## B$_{2}$Ir$_{3}$Sc (space group P6/mmm)
WC results
density of states within about 0.4 eV of the Fermi level: 0.441 states/eV per atom

## CuF$_{6}$Ge (space group P-1)
LDA results
net magnetic moment: 0.1 μB per atom

## Hf$_{3}$O$_{8}$Zr (space group P1)
r²SCAN results
mean distance from Zr to its 7 nearest neighbours: 2.165 Å

## CaCuP (space group P63/mmc)
HSE06 results
remark: doubtful
calculated smallest direct gap: 1.382 eV